Simulation summary

r²SCAN+rVV10 predicts that Bi<sub>2</sub>NbO<sub>5</sub> (bismuth niobium oxide) (P2/m) has a calculated min. direct gap of 1.00 eV.